First-principles data

DFT-r2SCAN run on Sb at the Σ17 (530)[001] symmetric tilt grain boundary in bcc Mo, one solute atom per 0.87 nm² (remark: this method missed its lab check) finished: segregation energy at the most stable site, relative to a substitutional site in bulk Mo (negative = favorable segregation) = -0.87 eV